Simulation summary

Calculations on the point defect Ta_V in vanadium nitride [#187] with PBEsol on r2SCAN geometries (remark: not checked against measurements) yield a Ta impurity formation energy, referenced to bulk Ta and bulk V of 0.58 eV.
Calculations on an O atom (bonded to 3 Ga; 2.69 Å from the defect) at an O vacancy holding two H (charge 0; as two H on metals; the missing O was bonded to 1 In and 2 Ga; nearest metals Ga at 2.0 Å, In at 2.0 Å, Ga at 2.4 Å, Ga at 3.0 Å and Ga at 3.2 Å) in amorphous InGaO_x (In/Ga = 1/5) with DFT-r2SCAN (remark: such values missed their lab check; a learned potential made the glass) yield an oxygen-17 quadrupolar coupling C_Q of 5.54 MHz and a ηQ of 0.25.
Calculations on Cl on O's site next to Nb on Zr's site in monoclinic ZrO2 [P21/c] (charge 0, spin 1, on the O site with 3 Zr at a mean 2.09 Å, about C1 symmetry, nucleus: Zr with 6 O at 2.04 to 2.26 Å and 1 Cl at 2.62 Å, 3.6 Å from the atom with the most spin) with DFT-HSE06 yield an atomic spin population (Voronoi partitioning) of 0.006 electrons, a s-projected spin magnetization within the atom's PAW sphere of 0.002 electrons and a Nd↑ − Nd↓ in the atom's PAW sphere of 0.003 electrons.
With rev-vdW-DF2, we obtain for the band of the antisymmetric C-H stretch of CH3 bonded to Al (2 modes per cell) at the reacting site after the step AlMe3 → AlMe2* + Me* on bare rhodium (111) substrate (supercell cross-section 1.0 nm²) (remark: the product may have lower forms) a mean bond distance of the stretching bonds of 1.103 Å.
With DFT-r2SCAN, we obtain for the point defect Bi_Y in cubic yttrium oxide (yttrium site having 6 oxygen neighbours, mean distance 2.28 Å, excess of spin-up over spin-down worth 0 μB at charge -2 and 1 μB at charge -3, charge -3 relaxed to a metastable form) (remark: one charge is never the lowest (negative U); one charge would lose its carrier to a band; from an extrapolated curve; such values missed their lab check) a structural relaxation energy of the q = -3 state from the atomic positions of the q = -2 state of 1.25 eV and a S (q = -3, from the q = -2 geometry) of 56.
With HSE06 + one-dimensional multiphonon theory, we obtain for the P_Si–V_C complex in 4H-silicon carbide (C k site and Si k site, total magnetization 0 μB at defect charge +1 and 1 μB at 0, relaxed to a metastable local minimum at charge +1) (remark: the carrier changes its orbital on the way; other routes probably dominate; such values missed their lab check badly, and real capture can be far faster) a hole capture cross section by direct multiphonon emission at room temperature for the defect in charge state 0 of 3.9e-24 cm², a hole capture cross section by direct multiphonon emission at 150 K for the defect in charge state 0 of 1.5e-24 cm², a hole capture cross section by direct multiphonon emission at 450 K for the defect in charge state 0 of 1.4e-23 cm², a Cp (300 K, direct multiphonon capture, defect charge q = 0 before capture) of 3.5e-17 cm³/s and a thermal activation energy of σp near 300 K, hole capture by the defect in charge state 0 of 0.06 eV.
Calculations on a C atom (bonded to 3 H and O) of intact adsorbed Hf(MeCp)2Me(OMe) on amorphous SiO2 surface with F at an areal density of 4.1 atoms/nm² (adsorbed at an areal density of 0.69/nm²) with r2SCAN on r2SCAN+rVV10 geometries (remark: one small patch, and a learned potential made the glass; the surface is metastable, as it has a lower form; partly dissociated, with a bond stretched by over 18%) yield a ground-state QTAIM charge of C of 0.46 e, a q_Bader(C) with the core hole (hole charge included) of -0.58 e and a Bader electrons gained by the adsorbate upon core-hole creation (overestimates the charge transfer) of 0.10.
Calculations on an O atom (in C9H21O3Ti; bonded to C and Ti, and to Mo of the surface) of reacted Ti(OiPr)4 (split into C9H21O3Ti (on Mo and O) and C3H7O (on Mo)) on p(2×1)-O/Mo(110) (0.5 ML, threefold hollow) (adsorbed at an areal density of 0.55/nm²) with PBEsol ΔSCF on r2SCAN+rVV10 geometries (remark: its lab check passed, but had no case like this; other products may be lower) yield an O 1s binding energy (referenced to the Fermi level, calibrated to one measured line) of 531.34 eV.
With HSE06 on r2SCAN geometries, we obtain for an In atom (neighbours O at 2.10, 2.10, 2.19, 2.21, 2.22 and 2.35 Å; nearest metal In at 3.23 Å; 4.65 Å from the defect) at an O vacancy with one H 2.4 Å away (charge 0; as H on metal; the missing O was bonded to 2 In and 1 Zn; the metals nearest to the vacant site are In at 1.9 Å, In at 2.3 Å, Zn at 2.4 Å, In at 3.2 Å and Zn at 3.3 Å) in a-InGaZnO4 (low density, 5.53 g/cc) (remark: a learned potential made the glass; this form is never the stable one in HSE06) a s-projected atomic spin population (PAW sphere) of 0.003 electrons, a p spin population ρp inside the atom's PAW sphere of 0.000 electrons and an atomic d spin population ρd within the PAW radius of 0.001 electrons.
With RPBE//r2SCAN+rVV10, we obtain for the etch step (*Si)(*SiH)2Si(CH3) + HF(g) → (*Si)(*SiH)SiF(CH3) + *SiH2 (HF breaking the Si-Si chain bond) on (110) surface of silicon with every outermost atom terminated by a single hydrogen atom (supercell cross-section 1.25 nm²) (remark: not checked against measurements) an adsorption energy ΔE_ads of the unreacted species (more negative = more strongly bound) of -0.02 eV, an energy of reaction (infinitely separated reactants to product) of 0.80 eV and a ΔEr for the best of the sites examined (separated reactants to product) of 0.72 eV.
With harmonic transition-state theory on optB88-vdW//rev-vdW-DF2, we obtain for the SiH3Cl* → SiH3* + Cl* step on Si-terminated TaSi2(10-12) at a CH3 precoverage of 7.9 nm⁻² (cell cross-section 1.53 nm^2) (remark: the same calculation in rev-vdW-DF2 missed its lab check on clean surfaces' barriers; the layer has a lower arrangement that the search missed; the barrier may be far too high, as the path may not begin at the reactant's lowest pose; the saddle has no imaginary mode on a rigid slab; the surface itself rearranges; further bonds break past the saddle) a log10(sr) at 300 °C, with sr the reactive sticking coefficient without blocking by the layer of -10.7.
With DFT-PBEsol, we obtain for B on Ge's site next to Sb on Ge's site in diamond-cubic Ge [Fd-3m] (at the measured lattice, charge 0, C3v symmetry, local vibrational mode: the 2nd highest of 2, mainly a stretch of Sb-B) a harmonic vibrational frequency (64-site supercell, single k-point) of 475 1/cm.
With HSE06 on r2SCAN+rVV10 geometries, we obtain for antipolar orthorhombic (Pbca) Hf0.25Zr0.75O2 doped with 12.5 cat.% La, charge-compensated by oxygen vacancies on 3.12% of the O sites (unstressed, disorder represented by a single Zr21Hf7La4O62 quasirandom cell) (remark: not checked against measurements; the polar phase is strongly distorted) a highest occupied state relative to that of the ferroelectric Pca2_1 phase (anion alignment) of -0.13 eV and a ΔEC relative to the polar Pca21 phase (aligned at the anions) of 0.04 eV.
With optB88-vdW//rev-vdW-DF2, we obtain for SiH2Cl2 on the Si-terminated (111) facet of TiSi2 (C54 structure) after preadsorption of 10.3 CH3 per nm² (cell cross-section 1.36 nm^2) (remark: the same calculation in rev-vdW-DF2 missed its lab check on clean surfaces; the surface itself rearranges; the layer rearranges into a lower form than its reference; an adsorbed state may be short-lived; the layer has a lower arrangement that the search missed; may include a further rebuilding of the surface; it binds differently on the clean surface) a ΔE_ads relative to the clean surface (positive = weaker adsorption) of 0.04 eV.
Calculations on F_i diffusion in zirconium disilicide [#63] (highest saddle point along the three-dimensional migration path, F adjacent to 2 Si and 2 Zr) with DFT-r2SCAN (remark: rough, from a coarse k-mesh) yield a relaxation volume ΔV_rel of 14.7 Å^3.
Calculations on the Ca_Ga–Sn_Ga complex in monoclinic gallium oxide (charge +1, spin 1/2, on the Ga site with 6 O at a mean 2.00 Å and the Ga site with 6 O at a mean 2.00 Å, about C1 symmetry, nucleus: Ga with 6 O at 1.94 to 2.08 Å, 4.38 Å from the atom with the most spin) with DFT-HSE06 (remark: the isotropic part lacks core polarization) yield a ⁶⁹Ga A-tensor eigenvalue of least magnitude of -8.37 MHz, a gallium-69 hyperfine parameter along the principal axis of second-strongest coupling of -10.6 MHz and a largest-magnitude principal value of the ⁶⁹Ga hyperfine tensor of -10.9 MHz.
Calculations on the etch step *Ta + *OH + HCl(g) → *Ta-Cl + H2O(g) (HCl turning OH into H2O) on amorphous Ta2O5 with 4.7 OH per nm² (1.27 nm² cell) with HSE06-D3(BJ)//r2SCAN+rVV10 (remark: not checked against measurements; a better way to the gas may need less; one patch of a glass that a learned potential made; the surface is metastable, as it has a lower form) yield a desorption energy (E_des) of the gas-phase product of 1.24 eV.
With optB88-vdW//rev-vdW-DF2, we obtain for the reaction Ti(CH3)Cl3* → TiCl3* + CH3* on Al-terminated γ-TiAl(110) precovered with 3.7 CH3CH(CH2)CH3 per nm² (cell cross-section 1.37 nm^2) (remark: the same calculation in rev-vdW-DF2 missed its lab check on clean surfaces' barriers; the saddle has no imaginary mode on a rigid slab; the layer rearranges into a higher form than its reference, and a lower one may exist; may include a further rebuilding of the surface) a transition-state energy relative to that on the clean surface, both referenced to the gas phase of 1.74 eV.
With rev-vdW-DF2, we obtain for the reaction CH2CCHC(CH2)OH* → CH2CCHC(CH2)O* + H* on Ni/Si-terminated NiSi(010) (axes b < a < c) (remark: this method missed its lab check) an Ea from the adsorbed reactant of 0.55 eV and an ETS − E(gas-phase reactant) of -2.89 eV.
With DFT-r2SCAN, we obtain for interstitial-type O defect near the boundary of non-crystalline La2O3 on non-crystalline SiO2 (5.3 Å from interface 1 in a-La2O3, coordinated by 3 La and 1 O in the +2 charge state and by 4 La in the -2 charge state) (remark: one site in one model; includes a wider rearrangement of the stack; the same calculation in HSE06 missed its lab check) an effective Hubbard correlation energy U of the defect at charge 0 of 1.05 eV.
Calculations on an antiparallel bilayer of MoGe2N4 with its upper layer shifted 1/6 of the cell's long diagonal from AbBcBbA AcCbCcA stacking (sites lettered from the bottom, anions in capitals, AbBcBbA BaAcAaB is at 1/3) with r2SCAN+rVV10 (remark: not checked against measurements) yield a relative energy with respect to AbBcBbA BaAcAaB stacking of 67.33 meV per unit cell and an interlayer gap Δz between the interfacial atomic planes of 3.104 Å.
With DFT-r2SCAN, we obtain for an O atom (bonded to 2 In and 2 Ga at 2.01 to 2.39 Å) in amorphous oxide with a metal composition of In:Ga:Zn = 2:3:1 (quenched sample no. 8, free of defects) (remark: such values missed their lab check; a learned potential made the glass; the sign means little, as η is near 1) an oxygen-17 quadrupolar coupling C_Q of 2.15 MHz and a ηQ of 0.92.
With PBE0-D3(BJ)//ωB97X-D3(BJ), we obtain for the gas-phase ligand exchange PtF6 + In(CH3)3 → Pt(CH3)F5 + In(CH3)2F (remark: not checked against measurements; one step's saddle wasn't found in DFT; strong spin-orbit coupling is left out) an enthalpy of the activated complex at 298 K relative to the separated-reactant asymptote (triplet route, elementary step 2 of 2) of -302.8 kJ mol⁻¹.
With DFT-r2SCAN, we obtain for the Ti_Mo–V_S complex in 2H-molybdenum disulfide (2H polytype, at the measured lattice, charge 0, atom: S with 2 Mo at 2.31 to 2.32 Å and 1 Ti at 2.32 Å, 2.3 Å from the defect) (remark: the ground state's spin is unsure) a S Bader charge q (ground state) of -0.80 e.